DFT results

We ran DFT-LDA on a neutral silver-site vacancy (site 2 of 4) in AgAl (I4mm) (24-atom cell) and found that its density of states within about 0.4 eV of the Fermi level is 0.365 states/eV per atom. When Ta3Mo2Cr3N4 (P4mm) is calculated with r²SCAN+rVV10, the density of states within about 0.4 eV of the Fermi level is 0.305 states/eV per atom, the spin polarisation near the Fermi level is 5.57 % and the largest spin moment on one atom is 2.324 μB. When a neutral oxygen-site vacancy (next to 3 Co and 1 Ni) in inverse spinel NiCo2O4 (Imma) (28-atom cell) is calculated with GGA-PBEsol (remark: doubtful), the density of states within about 0.4 eV of the Fermi level is 0.580 states/eV per atom, the spin polarisation near the Fermi level is -59.42 %, the net spin moment of the cell is 8 μB and the largest spin moment on one atom is 2.239 μB. When Ca2Pd2Si (Fdd2) is calculated with HSE, the density of states within about 0.4 eV of the Fermi level is 0.277 states/eV per atom.